First-principles data

- Sc2PAs (R-3m), (11-20) surface, 5.6 Å film: DFT-PBEsol DOS within ~0.2 eV of EF 0.472 states/eV per atom
- PtAu3 (#139): DFT (LDA) DOS within ~0.2 eV of EF 0.254 states/eV per atom
- D024 TiPt3(0001) slab, slab thickness = 6.7 Å: DFT-PBEsol DOS within ~0.2 eV of EF 0.690 states/eV per atom
- YZr3(0001) slab (#194), slab thickness = 5.2 Å: vdW-DF2 DOS within ~0.2 eV of EF 1.594 states/eV per atom
- Hf2Nb3TiC6(100) slab (#12), slab thickness = 14.3 Å: r²SCAN+SOC (remark: doubtful) DOS within ~0.2 eV of EF 0.342 states/eV per atom
- CoAu5(110) slab (#123), slab thickness = 8.1 Å: DFT-HSE06 (remark: doubtful: the cells may be in different spin or electronic states, so their differences needn't come from the stated change) DOS within ~0.2 eV of EF 0.291 states/eV per atom, spin polarization near the Fermi level -9.74 %, largest on-site spin moment 2.069 Bohr magnetons
- CuTeSe(001) slab (#198), slab thickness = 9.4 Å: DFT-HSE06 DOS within ~0.2 eV of EF 0.467 states/eV per atom
- super-Cmcm InSb(110) slab, slab thickness = 8.7 Å: MS1 (remark: doubtful: the cells may differ in a second way, such as a distortion that only some of them made, so their differences needn't come from the stated change) DOS within ~0.2 eV of EF 0.377 states/eV per atom
- Zr3FeCu (C2/m), (100) surface, 7.8 Å film: HSE03 DOS within ~0.2 eV of EF 0.835 states/eV per atom
- Ag2CuInS4(100) slab (#82), slab thickness = 14.0 Å: HSEsol DOS within ~0.2 eV of EF 0.395 states/eV per atom
- La2PdAl6, (10-10) slab, thickness: approx. 10 Å, indexing: ordered cell, substitution: Zn for outermost Al: MS0 DOS within ~0.2 eV of EF 0.522 states/eV per atom
- CaTi2N3 (#71): MS-B86bl DOS within ~0.2 eV of EF 0.373 states/eV per atom
- MgLaPd (P-62m), (10-10) surface, 19.8 Å film: rev-vdW-DF2 DOS within ~0.2 eV of EF 0.805 states/eV per atom
- Ta5Cu (#12): HSE12s DOS within ~0.2 eV of EF 0.707 states/eV per atom
- zeta′-Au5Sn(10-10) slab, slab thickness = 7.4 Å: DFT-PBEsol DOS within ~0.2 eV of EF 0.414 states/eV per atom
- Au3Ge2(100) slab (#2), slab thickness = 9.8 Å: DFT (LDA) DOS within ~0.2 eV of EF 0.381 states/eV per atom
- NiCuAl4 (P-3m1), (10-10) surface, 4.9 Å film: MS0 DOS within ~0.2 eV of EF 0.450 states/eV per atom
- TiCo3 (P63/mmc), (10-10) surface, 10.9 Å film: DFT-PBEsol DOS within ~0.2 eV of EF 1.200 states/eV per atom, spin polarization near the Fermi level -58.47 %, largest on-site spin moment 1.389 Bohr magnetons
- Ta3WC3 (R3m), (11-20) surface, 7.7 Å film: vdW-DF-C09 DOS within ~0.2 eV of EF 0.587 states/eV per atom
- Fe6Co5Ni, (10-10) slab, roughly 10 Å in thickness, a {211} face of the cubic parent, outermost iron substituted with ruthenium: DFT-HSE06 (remark: doubtful: the cells may differ in a second way, such as a distortion that only some of them made, so their differences needn't come from the stated change) DOS within ~0.2 eV of EF 0.212 states/eV per atom, spin polarization near the Fermi level 16.37 %
- Zr2Zn3(001) slab (#63), slab thickness = 4.2 Å: r²SCAN+SOC DOS within ~0.2 eV of EF 1.015 states/eV per atom
- Sr2Ti2Bi2OF2 (I4/mmm), (100) surface, 6.1 Å film: DFT-PBEsol (remark: doubtful) DOS within ~0.2 eV of EF 0.510 states/eV per atom
- Ca4PdAu2Ag (R-3m), (11-20) surface, 7.6 Å film: DFT-PBEsol (remark: doubtful) DOS within ~0.2 eV of EF 0.520 states/eV per atom
- Ca4In2O (I41/amd), (001) surface, 6.8 Å film: DFT (LDA) (remark: doubtful) DOS within ~0.2 eV of EF 0.865 states/eV per atom